Relaxed structures from a DFT study of the N-terminated rock-salt TaN(111) / CsCl-type NiAl(110) junction

They can include metastable forms and reference structures, such as a clean host or a free molecule. Learned potentials proposed many of the starting structures, and made any amorphous part.

The stack (Al40N44Ni40Ta44), relaxed in r2SCAN under constraints:
168
Lattice="8.1626 0 0 0.2938 11.3244 0 0 0 32" pbc="T T F"
Ta 1.582 0.407 6.5
Ta 6.803 1.437 6.5
Ta 3.861 2.466 6.5
Ta 0.92 3.496 6.5
Ta 6.141 4.525 6.5
Ta 3.199 5.555 6.5
Ta 0.258 6.584 6.5
Ta 5.479 7.614 6.5
Ta 2.537 8.643 6.5
Ta 7.758 9.673 6.5
Ta 4.817 10.702 6.5
N 3.342 0.742 7.765
N 0.4 1.772 7.765
N 5.621 2.801 7.765
N 2.68 3.831 7.765
N 7.901 4.86 7.765
N 4.959 5.89 7.765
N 2.018 6.919 7.765
N 7.239 7.949 7.765
N 4.297 8.978 7.765
N 1.356 10.008 7.765
N 6.577 11.037 7.765
Ta 8.044 0.048 9.03
Ta 5.102 1.077 9.03
Ta 2.16 2.107 9.03
Ta 7.382 3.136 9.03
Ta 4.44 4.166 9.03
Ta 1.499 5.195 9.03
Ta 6.72 6.225 9.03
Ta 3.778 7.254 9.03
Ta 0.837 8.284 9.03
Ta 6.058 9.313 9.03
Ta 3.116 10.343 9.03
N 3.252 5.537 10.184
N 7.897 9.644 10.243
N 1.576 0.272 10.303
N 6.862 1.191 10.313
N 3.897 2.61 10.302
N 1.165 3.537 10.268
N 6.083 4.606 10.273
N 0.299 6.636 10.314
N 5.433 7.498 10.259
N 2.515 8.695 10.283
N 4.937 10.58 10.324
Ta 3.419 0.771 11.317
Ta 0.477 1.877 11.399
Ta 5.825 2.732 11.388
Ta 7.902 4.764 11.405
Ta 7.105 8.004 11.506
Ta 2.141 6.9 11.569
Ta 4.252 8.804 11.636
Ta 2.791 4.014 11.693
Ta 4.853 5.841 11.664
Ta 6.712 10.791 11.683
Ta 1.283 9.962 11.79
N 5.167 1.025 12.724
N 2.24 2.127 12.733
N 6.737 6.127 12.738
N 3.166 10.417 12.717
N 8.059 0.25 12.799
N 7.493 3.126 12.781
N 4.612 4.001 12.823
N 1.39 5.208 12.832
N 0.766 8.158 12.757
N 3.829 7.304 12.963
N 5.948 9.194 12.961
Ta 3.287 5.551 13.981
Ta 7.868 9.681 14.024
Ta 1.549 0.223 14.13
Ta 6.849 1.349 14.237
Ta 3.851 2.509 14.22
Ta 6.091 4.597 14.222
Ta 0.399 6.669 14.227
Ta 4.79 10.688 14.196
Ta 0.908 3.52 14.312
Ta 5.443 7.703 14.437
N 3.382 0.741 15.025
N 5.69 2.763 15.028
N 0.464 1.771 15.063
N 2.696 3.796 15.087
N 7.916 4.865 15.08
N 7.274 7.87 15.09
N 6.543 11.034 15.064
N 5.032 5.906 15.169
N 2.065 6.918 15.196
N 4.309 9.047 15.347
N 1.361 9.996 15.278
Ta 2.51 8.618 16.016
Al 0.304 1.406 18.303
Al 4.376 1.396 18.332
Al 0.366 4.231 18.335
Al 0.502 9.891 18.321
Al 4.624 9.883 18.342
Al 4.454 4.227 18.353
Al 0.431 7.062 18.369
Al 4.543 7.057 18.381
Ni 2.519 8.481 18.426
Ni 2.377 2.818 18.493
Ni 6.454 2.81 18.513
Ni 6.531 5.638 18.532
Ni 2.45 5.659 18.505
Ni 6.609 8.472 18.537
Ni 2.6 11.284 18.492
Ni 6.68 11.312 18.498
Al 2.342 1.396 20.418
Al 6.424 1.395 20.435
Al 2.414 4.227 20.426
Al 6.496 4.222 20.446
Al 2.488 7.058 20.449
Al 2.561 9.896 20.445
Al 6.646 9.895 20.442
Ni 0.564 11.308 20.437
Ni 0.338 2.808 20.456
Ni 4.417 2.807 20.463
Ni 0.415 5.642 20.459
Ni 4.488 5.642 20.465
Al 6.569 7.062 20.456
Ni 0.501 8.485 20.452
Ni 4.551 8.482 20.455
Ni 4.638 11.304 20.454
Al 0.303 1.395 22.47
Al 4.383 1.395 22.475
Ni 2.379 2.809 22.464
Ni 6.461 2.808 22.474
Al 0.376 4.225 22.474
Al 4.456 4.226 22.477
Ni 2.452 5.639 22.469
Ni 6.536 5.644 22.479
Al 0.451 7.062 22.476
Al 4.529 7.062 22.478
Ni 2.525 8.478 22.479
Ni 6.611 8.48 22.477
Al 0.525 9.895 22.474
Al 4.603 9.891 22.477
Ni 2.601 11.312 22.469
Ni 6.681 11.306 22.473
Al 2.342 1.397 24.502
Al 6.424 1.397 24.502
Ni 0.339 2.812 24.502
Ni 4.42 2.812 24.502
Al 2.416 4.228 24.502
Al 6.497 4.228 24.502
Ni 0.412 5.644 24.502
Ni 4.493 5.644 24.502
Al 2.489 7.059 24.502
Al 6.571 7.059 24.502
Ni 0.486 8.475 24.502
Ni 4.567 8.475 24.502
Al 2.563 9.89 24.502
Al 6.644 9.89 24.502
Ni 0.56 11.306 24.502
Ni 4.64 11.306 24.502
Al 0.302 1.397 26.535
Al 4.383 1.397 26.535
Ni 2.379 2.812 26.535
Ni 6.46 2.812 26.535
Al 0.376 4.228 26.535
Al 4.456 4.228 26.535
Ni 2.453 5.644 26.535
Ni 6.534 5.644 26.535
Al 0.449 7.059 26.535
Al 4.53 7.059 26.535
Ni 2.526 8.475 26.535
Ni 6.607 8.475 26.535
Al 0.523 9.89 26.535
Al 4.603 9.89 26.535
Ni 2.6 11.306 26.535
Ni 6.681 11.306 26.535

The stack (Al40N44Ni40Ta44), relaxed in r2SCAN under constraints:
168
Lattice="8.1626 0 0 0.2938 11.3244 0 0 0 32" pbc="T T F"
Ta 1.582 0.407 6.5
Ta 6.803 1.437 6.5
Ta 3.861 2.466 6.5
Ta 0.92 3.496 6.5
Ta 6.141 4.525 6.5
Ta 3.199 5.555 6.5
Ta 0.258 6.584 6.5
Ta 5.479 7.614 6.5
Ta 2.537 8.643 6.5
Ta 7.758 9.673 6.5
Ta 4.817 10.702 6.5
N 3.342 0.742 7.765
N 0.4 1.772 7.765
N 5.621 2.801 7.765
N 2.68 3.831 7.765
N 7.901 4.86 7.765
N 4.959 5.89 7.765
N 2.018 6.919 7.765
N 7.239 7.949 7.765
N 4.297 8.978 7.765
N 1.356 10.008 7.765
N 6.577 11.037 7.765
Ta 8.044 0.048 9.03
Ta 5.102 1.077 9.03
Ta 2.16 2.107 9.03
Ta 7.382 3.136 9.03
Ta 4.44 4.166 9.03
Ta 1.499 5.195 9.03
Ta 6.72 6.225 9.03
Ta 3.778 7.254 9.03
Ta 0.837 8.284 9.03
Ta 6.058 9.313 9.03
Ta 3.116 10.343 9.03
N 1.678 0.369 10.22
N 6.692 1.551 10.28
N 3.892 2.447 10.335
N 0.958 3.402 10.285
N 6.122 4.232 10.331
N 3.253 5.565 10.28
N 0.48 6.623 10.297
N 5.376 7.742 10.295
N 2.603 8.536 10.273
N 8.005 9.658 10.269
N 4.842 10.709 10.31
Ta 7.808 4.946 11.427
Ta 5.161 5.869 11.397
Ta 7.253 7.94 11.352
Ta 6.739 11.024 11.429
Ta 0.336 1.594 11.459
Ta 2.648 3.95 11.625
Ta 1.596 10.008 11.63
Ta 3.283 0.709 11.672
Ta 2.143 6.89 11.749
Ta 4.235 9.084 11.692
Ta 5.623 2.806 11.944
N 7.454 3.129 12.632
N 5.159 0.998 12.71
N 2.06 2.134 12.729
N 4.499 4.224 12.732
N 6.785 6.349 12.698
N 0.79 8.293 12.698
N 6.121 9.329 12.745
N 1.346 5.126 12.807
N 3.985 7.223 12.751
N 8.422 11.237 12.793
N 3.14 10.255 13.015
Ta 3.253 5.505 13.932
Ta 1.737 0.411 13.996
Ta 4.833 10.844 14.049
Ta 0.466 6.583 14.081
Ta 0.871 3.415 14.165
Ta 5.51 7.564 14.22
Ta 7.893 9.683 14.251
N 7.329 7.927 14.982
N 2.634 3.849 15.051
N 7.962 4.85 15.098
N 2.106 6.936 15.135
N 4.457 8.97 15.146
N 6.644 10.992 15.105
N 3.409 0.76 15.177
N 0.422 1.749 15.172
N 5.034 5.916 15.167
N 1.396 9.99 15.226
N 5.6 2.828 15.755
Ta 2.69 8.631 15.875
Ta 6.897 1.286 16.012
Ta 3.636 2.51 15.998
Ta 6.288 4.712 16.023
Al 0.927 9.808 18.249
Ni 6.893 0.032 18.285
Al 0.814 1.332 18.26
Ni 2.865 2.681 18.347
Al 0.838 4.118 18.273
Ni 6.93 5.471 18.327
Al 0.87 6.946 18.269
Al 4.96 6.943 18.269
Ni 2.937 8.397 18.308
Al 5.084 9.778 18.259
Al 4.833 1.249 18.444
Ni 6.951 2.726 18.427
Ni 2.872 5.551 18.444
Ni 7.043 8.336 18.433
Ni 3.067 11.167 18.426
Al 4.853 4.121 18.478
Ni 0.847 5.537 20.35
Al 7.099 9.801 20.322
Ni 1.01 11.211 20.342
Al 2.795 1.277 20.391
Al 6.885 1.292 20.393
Ni 0.816 2.71 20.38
Ni 4.878 2.697 20.426
Al 2.855 4.129 20.396
Al 6.949 4.133 20.405
Ni 4.938 5.579 20.42
Al 7.01 6.95 20.365
Al 2.926 6.968 20.364
Ni 0.928 8.374 20.353
Ni 5.009 8.378 20.356
Al 2.999 9.777 20.371
Ni 5.087 11.159 20.408
Al 0.735 1.289 22.405
Al 4.816 1.281 22.423
Ni 2.808 2.705 22.422
Ni 6.892 2.705 22.422
Al 0.811 4.13 22.407
Al 4.889 4.13 22.423
Ni 2.889 5.554 22.415
Ni 6.967 5.552 22.429
Al 0.882 6.957 22.395
Al 4.967 6.973 22.415
Ni 2.952 8.371 22.424
Ni 7.053 8.381 22.395
Al 0.954 9.788 22.392
Al 5.038 9.774 22.413
Ni 3.023 11.189 22.421
Ni 7.112 11.187 22.413
Al 2.771 1.294 24.44
Al 6.853 1.294 24.44
Ni 0.767 2.709 24.44
Ni 4.849 2.709 24.44
Al 2.845 4.125 24.44
Al 6.926 4.125 24.44
Ni 0.841 5.541 24.44
Ni 4.922 5.541 24.44
Al 2.918 6.956 24.44
Al 7 6.956 24.44
Ni 0.914 8.372 24.44
Ni 4.996 8.372 24.44
Al 2.992 9.787 24.44
Al 7.073 9.787 24.44
Ni 0.988 11.203 24.44
Ni 5.069 11.203 24.44
Al 0.731 1.294 26.472
Al 4.812 1.294 26.472
Ni 2.808 2.709 26.472
Ni 6.889 2.709 26.472
Al 0.804 4.125 26.472
Al 4.886 4.125 26.472
Ni 2.882 5.541 26.472
Ni 6.963 5.541 26.472
Al 0.878 6.956 26.472
Al 4.959 6.956 26.472
Ni 2.955 8.372 26.472
Ni 7.036 8.372 26.472
Al 0.951 9.787 26.472
Al 5.032 9.787 26.472
Ni 3.028 11.203 26.472
Ni 7.11 11.203 26.472

The stack (Al40N44Ni40Ta44), relaxed in r2SCAN under constraints:
168
Lattice="8.1626 0 0 0.2938 11.3244 0 0 0 32" pbc="T T F"
Ta 1.582 0.407 6.5
Ta 6.803 1.437 6.5
Ta 3.861 2.466 6.5
Ta 0.92 3.496 6.5
Ta 6.141 4.525 6.5
Ta 3.199 5.555 6.5
Ta 0.258 6.584 6.5
Ta 5.479 7.614 6.5
Ta 2.537 8.643 6.5
Ta 7.758 9.673 6.5
Ta 4.817 10.702 6.5
N 3.342 0.742 7.765
N 0.4 1.772 7.765
N 5.621 2.801 7.765
N 2.68 3.831 7.765
N 7.901 4.86 7.765
N 4.959 5.89 7.765
N 2.018 6.919 7.765
N 7.239 7.949 7.765
N 4.297 8.978 7.765
N 1.356 10.008 7.765
N 6.577 11.037 7.765
Ta 8.044 0.048 9.03
Ta 5.102 1.077 9.03
Ta 2.16 2.107 9.03
Ta 7.382 3.136 9.03
Ta 4.44 4.166 9.03
Ta 1.499 5.195 9.03
Ta 6.72 6.225 9.03
Ta 3.778 7.254 9.03
Ta 0.837 8.284 9.03
Ta 6.058 9.313 9.03
Ta 3.116 10.343 9.03
N 2.595 8.613 10.218
N 1.624 0.224 10.259
N 6.798 1.397 10.273
N 4.021 2.508 10.274
N 0.929 3.613 10.277
N 6.163 4.307 10.27
N 3.268 5.506 10.309
N 0.484 6.563 10.269
N 5.4 7.742 10.287
N 7.695 9.816 10.327
N 4.901 10.697 10.319
Ta 0.517 1.772 11.366
Ta 7.267 7.913 11.385
Ta 3.28 0.887 11.523
Ta 7.799 5.009 11.505
Ta 5.152 5.862 11.496
Ta 1.332 9.752 11.613
Ta 2.664 3.748 11.659
Ta 2.253 6.972 11.676
Ta 4.124 9.126 11.69
Ta 5.689 2.844 11.865
Ta 6.637 10.948 11.925
N 5.135 1.064 12.543
N 4.458 4.178 12.538
N 7.505 3.172 12.633
N 8.119 0.043 12.672
N 1.459 5.188 12.707
N 3.917 7.236 12.746
N 0.818 8.193 12.749
N 6.058 9.238 12.733
N 6.723 6.304 12.819
N 3.065 10.425 12.761
N 2.113 2.129 12.859
Ta 1.623 0.308 13.913
Ta 0.336 6.659 13.971
Ta 5.461 7.71 14.032
Ta 0.858 3.398 14.145
N 7.983 4.849 15.041
N 0.354 1.782 15.121
N 7.252 7.847 15.12
N 3.283 0.784 15.157
N 2.615 3.849 15.217
N 1.973 6.936 15.225
N 4.372 8.955 15.202
N 1.367 10.026 15.157
N 5.005 5.991 15.375
N 6.651 11.023 15.37
N 5.583 2.948 15.721
Ta 7.816 9.497 15.938
Ta 4.756 10.771 15.922
Ta 6.362 4.747 16.033
Ta 3.177 5.587 15.951
Ta 2.565 8.656 15.999
Ta 6.877 1.458 16.146
Ta 3.667 2.436 16.096
Al 0.973 0.513 18.315
Al 1.006 3.368 18.322
Ni 3.105 4.753 18.303
Al 1.058 6.174 18.32
Al 5.155 6.195 18.349
Ni 3.127 7.533 18.308
Al 1.121 9.02 18.346
Al 5.225 8.99 18.305
Ni 3.281 10.382 18.253
Ni 7.242 10.434 18.306
Al 4.997 0.61 18.374
Ni 2.997 2.02 18.436
Ni 7.152 4.803 18.402
Ni 7.22 7.605 18.41
Ni 7.194 1.944 18.505
Al 5.147 3.373 18.483
Al 3.2 9.013 20.347
Al 2.988 0.501 20.372
Al 7.075 0.496 20.422
Ni 1.001 1.942 20.397
Ni 5.072 1.933 20.435
Al 3.061 3.382 20.44
Ni 1.041 4.778 20.381
Ni 5.142 4.801 20.444
Al 3.12 6.175 20.387
Al 7.21 6.209 20.419
Ni 1.128 7.6 20.366
Ni 5.183 7.604 20.376
Al 7.285 9.027 20.377
Ni 1.223 10.425 20.378
Ni 5.281 10.426 20.371
Al 7.154 3.379 20.462
Al 0.955 0.518 22.427
Al 5.03 0.515 22.438
Ni 3.017 1.927 22.431
Al 1.028 3.364 22.436
Al 5.104 3.357 22.449
Al 1.1 6.194 22.424
Al 5.179 6.206 22.444
Ni 3.177 7.616 22.422
Ni 7.266 7.618 22.44
Al 1.174 9.018 22.422
Al 5.253 9.019 22.422
Ni 3.254 10.425 22.424
Ni 7.33 10.423 22.449
Ni 7.117 1.932 22.457
Ni 3.108 4.789 22.456
Ni 7.182 4.787 22.473
Al 2.994 0.528 24.465
Al 7.076 0.528 24.465
Ni 0.99 1.943 24.465
Ni 5.072 1.943 24.465
Al 3.068 3.359 24.465
Al 7.149 3.359 24.465
Ni 1.064 4.775 24.465
Ni 5.145 4.775 24.465
Al 3.141 6.19 24.465
Al 7.223 6.19 24.465
Ni 1.137 7.606 24.465
Ni 5.219 7.606 24.465
Al 3.215 9.021 24.465
Al 7.296 9.021 24.465
Ni 1.211 10.437 24.465
Ni 5.292 10.437 24.465
Al 0.954 0.528 26.498
Al 5.035 0.528 26.498
Ni 3.031 1.943 26.498
Ni 7.112 1.943 26.498
Al 1.027 3.359 26.498
Al 5.108 3.359 26.498
Ni 3.105 4.775 26.498
Ni 7.186 4.775 26.498
Al 1.101 6.19 26.498
Al 5.182 6.19 26.498
Ni 3.178 7.606 26.498
Ni 7.259 7.606 26.498
Al 1.174 9.021 26.498
Al 5.255 9.021 26.498
Ni 3.251 10.437 26.498
Ni 7.333 10.437 26.498

The stack (Al40N44Ni40Ta44), relaxed in r2SCAN under constraints:
168
Lattice="8.1626 0 0 0.2938 11.3244 0 0 0 32" pbc="T T F"
Ta 1.582 0.407 6.5
Ta 6.803 1.437 6.5
Ta 3.861 2.466 6.5
Ta 0.92 3.496 6.5
Ta 6.141 4.525 6.5
Ta 3.199 5.555 6.5
Ta 0.258 6.584 6.5
Ta 5.479 7.614 6.5
Ta 2.537 8.643 6.5
Ta 7.758 9.673 6.5
Ta 4.817 10.702 6.5
N 3.342 0.742 7.765
N 0.4 1.772 7.765
N 5.621 2.801 7.765
N 2.68 3.831 7.765
N 7.901 4.86 7.765
N 4.959 5.89 7.765
N 2.018 6.919 7.765
N 7.239 7.949 7.765
N 4.297 8.978 7.765
N 1.356 10.008 7.765
N 6.577 11.037 7.765
Ta 8.044 0.048 9.03
Ta 5.102 1.077 9.03
Ta 2.16 2.107 9.03
Ta 7.382 3.136 9.03
Ta 4.44 4.166 9.03
Ta 1.499 5.195 9.03
Ta 6.72 6.225 9.03
Ta 3.778 7.254 9.03
Ta 0.837 8.284 9.03
Ta 6.058 9.313 9.03
Ta 3.116 10.343 9.03
N 1.511 0.37 10.299
N 6.915 1.525 10.295
N 3.983 2.588 10.287
N 1.008 3.393 10.29
N 6.208 4.421 10.274
N 3.214 5.336 10.285
N 8.321 6.753 10.302
N 5.581 7.711 10.286
N 2.589 8.78 10.298
N 7.861 9.633 10.27
N 4.82 10.491 10.278
Ta 3.442 0.781 11.347
Ta 2.071 6.903 11.361
Ta 4.863 6.05 11.492
Ta 6.453 11.192 11.493
Ta 7.937 5.027 11.565
Ta 0.399 1.842 11.869
Ta 5.603 2.921 11.899
Ta 2.677 3.923 11.877
Ta 7.246 7.995 11.881
Ta 4.279 9.097 11.887
Ta 1.342 10.089 11.877
N 2.181 2.136 12.529
N 6.684 6.249 12.517
N 3.782 7.329 12.532
N 0.864 8.334 12.549
N 8 0.102 12.577
N 5.13 1.182 12.567
N 7.413 3.226 12.592
N 4.45 4.267 12.631
N 1.469 5.223 12.581
N 6.086 9.399 12.578
N 3.095 10.438 12.609
N 3.31 0.785 15.4
N 2.663 3.87 15.447
N 1.989 6.966 15.437
N 7.183 8.039 15.384
N 4.235 8.971 15.415
N 1.342 10.065 15.424
N 6.544 11.148 15.515
N 0.272 1.842 15.626
N 4.93 5.9 15.566
N 7.823 4.951 15.656
N 5.672 2.884 15.809
Ta 5.458 7.653 16.236
Ta 7.74 9.754 16.242
Ta 4.76 10.717 16.172
Ta 1.547 0.459 16.269
Ta 3.804 2.472 16.274
Ta 0.902 3.556 16.262
Ta 3.133 5.615 16.281
Ta 0.226 6.755 16.278
Ta 2.484 8.711 16.322
Ta 6.109 4.62 16.591
Ta 6.735 1.386 16.677
Ni 2.738 10.31 18.427
Ni 2.393 1.682 18.477
Ni 2.494 4.296 18.548
Ni 2.511 7.01 18.528
Ni 6.672 7.1 18.515
Ni 6.575 9.97 18.545
Al 0.608 8.585 18.626
Al 0.228 0.08 18.705
Al 4.47 0.328 18.728
Al 4.515 8.616 18.688
Al 0.491 5.669 18.811
Al 4.582 5.779 18.797
Al 0.351 2.904 18.86
Al 4.556 3.022 18.879
Ni 6.602 4.344 18.995
Ni 6.503 1.603 19.112
Al 2.579 8.628 20.645
Al 2.366 0.145 20.653
Al 2.44 2.952 20.734
Al 2.509 5.784 20.722
Ni 0.523 7.244 20.721
Al 6.655 8.605 20.664
Ni 0.592 10.008 20.743
Ni 4.64 10.027 20.682
Al 6.435 0.03 20.818
Ni 0.351 1.489 20.838
Al 6.599 5.853 20.818
Ni 4.567 7.216 20.777
Ni 4.475 1.544 20.854
Ni 0.419 4.373 20.852
Ni 4.513 4.405 20.864
Al 6.527 2.99 20.98
Ni 2.407 1.51 22.747
Al 0.335 0.095 22.815
Al 4.396 0.096 22.808
Al 0.412 2.945 22.843
Al 4.462 2.96 22.85
Ni 2.457 4.385 22.773
Al 0.481 5.822 22.813
Al 4.54 5.816 22.827
Ni 2.549 7.233 22.793
Ni 6.634 7.249 22.803
Al 0.553 8.623 22.786
Al 4.619 8.629 22.782
Ni 2.629 10.025 22.762
Ni 6.699 9.994 22.815
Ni 6.479 1.49 22.862
Ni 6.562 4.429 22.877
Al 2.364 0.128 24.84
Al 6.445 0.128 24.84
Ni 0.36 1.543 24.84
Ni 4.441 1.543 24.84
Al 2.437 2.958 24.84
Al 6.519 2.958 24.84
Ni 0.433 4.374 24.84
Ni 4.515 4.374 24.84
Al 2.511 5.789 24.84
Al 6.592 5.789 24.84
Ni 0.507 7.205 24.84
Ni 4.588 7.205 24.84
Al 2.584 8.621 24.84
Al 6.665 8.621 24.84
Ni 0.58 10.036 24.84
Ni 4.661 10.036 24.84
Al 0.323 0.128 26.872
Al 4.404 0.128 26.872
Ni 2.4 1.543 26.872
Ni 6.482 1.543 26.872
Al 0.397 2.958 26.872
Al 4.478 2.958 26.872
Ni 2.474 4.374 26.872
Ni 6.555 4.374 26.872
Al 0.47 5.789 26.872
Al 4.551 5.789 26.872
Ni 2.547 7.205 26.872
Ni 6.629 7.205 26.872
Al 0.543 8.621 26.872
Al 4.625 8.621 26.872
Ni 2.621 10.036 26.872
Ni 6.702 10.036 26.872

The stack (Al39N44Ni39Ta44), relaxed in r2SCAN under constraints:
166
Lattice="8.1626 0 0 0.2938 11.3244 0 0 0 32" pbc="T T F"
Ta 1.582 0.407 6.5
Ta 6.803 1.437 6.5
Ta 3.861 2.466 6.5
Ta 0.92 3.496 6.5
Ta 6.141 4.525 6.5
Ta 3.199 5.555 6.5
Ta 0.258 6.584 6.5
Ta 5.479 7.614 6.5
Ta 2.537 8.643 6.5
Ta 7.758 9.673 6.5
Ta 4.817 10.702 6.5
N 3.342 0.742 7.765
N 0.4 1.772 7.765
N 5.621 2.801 7.765
N 2.68 3.831 7.765
N 7.901 4.86 7.765
N 4.959 5.89 7.765
N 2.018 6.919 7.765
N 7.239 7.949 7.765
N 4.297 8.978 7.765
N 1.356 10.008 7.765
N 6.577 11.037 7.765
Ta 8.044 0.048 9.03
Ta 5.102 1.077 9.03
Ta 2.16 2.107 9.03
Ta 7.382 3.136 9.03
Ta 4.44 4.166 9.03
Ta 1.499 5.195 9.03
Ta 6.72 6.225 9.03
Ta 3.778 7.254 9.03
Ta 0.837 8.284 9.03
Ta 6.058 9.313 9.03
Ta 3.116 10.343 9.03
N 3.29 5.463 10.233
N 1.603 0.385 10.31
N 6.988 1.399 10.254
N 3.796 2.61 10.293
N 0.991 3.343 10.273
N 6.127 4.541 10.331
N 0.3 6.724 10.336
N 5.604 7.583 10.251
N 2.466 8.718 10.301
N 7.802 9.59 10.314
N 4.909 10.532 10.31
Ta 3.502 0.75 11.396
Ta 5.636 2.656 11.438
Ta 8.027 4.866 11.384
Ta 4.258 8.783 11.54
Ta 4.937 5.907 11.607
Ta 2.155 6.901 11.553
Ta 6.644 11.085 11.568
Ta 0.449 1.708 11.701
Ta 2.579 3.933 11.662
Ta 7.146 7.973 11.802
Ta 1.267 10.058 11.752
N 3.141 10.366 12.747
N 5.125 1.07 12.82
N 2.393 2.122 12.766
N 7.291 3.217 12.763
N 4.476 4.073 12.8
N 6.793 6.117 12.84
N 0.86 8.282 12.839
N 5.967 9.391 12.777
N 1.326 5.434 12.866
N 8.229 11.216 12.928
N 3.378 7.666 13.124
Ta 1.561 0.497 13.926
Ta 0.984 3.529 13.879
Ta 3.25 5.645 13.896
Ta 5.37 7.565 13.915
Ta 6.961 1.364 13.998
Ta 4.892 10.643 14.055
Ta 6.287 4.589 14.222
Ta 8.275 6.903 14.347
Ta 3.786 2.584 14.407
Ta 2.334 8.692 14.623
N 3.4 0.747 15.017
N 5.687 2.762 15.007
N 4.928 5.836 15.131
N 0.449 1.851 15.193
N 2.586 4.024 15.174
N 8.033 4.9 15.218
N 4.292 9.007 15.249
N 1.318 10.373 15.241
N 2.036 6.768 15.31
N 6.567 10.92 15.285
N 6.815 7.859 15.457
Ta 7.916 9.446 16.134
Al 1.459 5.351 16.555
Al 5.4 8.112 16.796
Ni 7.426 1.04 16.894
Ni 3.379 1.107 16.931
Al 1.217 2.459 16.861
Al 5.448 2.568 16.879
Ni 7.399 4.193 16.943
Al 5.223 5.386 16.926
Ni 1.655 7.833 16.923
Ni 3.28 3.733 16.988
Ni 7.485 6.781 17.034
Ni 3.609 9.571 17.028
Al 1.753 11.032 16.98
Al 5.624 11.012 16.962
Ni 5.413 1.104 18.835
Al 7.421 2.534 18.846
Ni 1.295 3.944 18.755
Ni 5.382 3.952 18.835
Ni 5.462 6.77 18.838
Al 3.423 8.073 18.84
Ni 1.493 9.481 18.762
Ni 5.6 9.498 18.806
Al 7.692 10.939 18.822
Ni 1.282 1.115 18.879
Al 3.341 5.317 18.857
Al 7.614 8.168 18.887
Al 3.599 10.983 18.949
Al 3.346 2.473 18.961
Al 7.452 5.344 18.974
Ni 1.327 6.637 18.954
Ni 3.289 1.06 20.947
Ni 7.382 1.07 20.87
Al 1.292 2.499 20.897
Al 5.383 2.489 20.899
Ni 3.38 3.907 20.931
Ni 7.452 3.888 20.932
Al 1.364 5.291 20.924
Al 5.439 5.321 20.908
Ni 3.443 6.724 20.88
Ni 7.524 6.742 20.948
Al 1.44 8.146 20.904
Al 5.518 8.149 20.901
Ni 3.516 9.542 20.916
Ni 7.592 9.571 20.882
Al 1.512 10.959 20.877
Al 5.607 10.976 20.885
Ni 1.262 1.067 22.936
Ni 5.344 1.067 22.936
Al 3.34 2.483 22.936
Al 7.421 2.483 22.936
Ni 1.336 3.898 22.936
Ni 5.417 3.898 22.936
Al 3.413 5.314 22.936
Al 7.494 5.314 22.936
Ni 1.409 6.729 22.936
Ni 5.491 6.729 22.936
Al 3.487 8.145 22.936
Al 7.568 8.145 22.936
Ni 1.483 9.56 22.936
Ni 5.564 9.56 22.936
Al 3.56 10.976 22.936
Al 7.641 10.976 22.936
Ni 3.303 1.067 24.968
Ni 7.384 1.067 24.968
Al 1.299 2.483 24.968
Al 5.38 2.483 24.968
Ni 3.376 3.898 24.968
Ni 7.458 3.898 24.968
Al 1.372 5.314 24.968
Al 5.454 5.314 24.968
Ni 3.45 6.729 24.968
Ni 7.531 6.729 24.968
Al 1.446 8.145 24.968
Al 5.527 8.145 24.968
Ni 3.523 9.56 24.968
Ni 7.605 9.56 24.968
Al 1.519 10.976 24.968
Al 5.601 10.976 24.968
